rhombohedral ScAgTe₂(11-20) (R3m), 6.3 Å thick by DFT-LDA (remark: doubtful: it includes the strain energy of another functional's geometry) => surface energy 0.5 J/m²
hexagonal MnFeAs(10-10) (P-62m), 5.4 Å thick by HISS => magnetic moment 2.2 μB per atom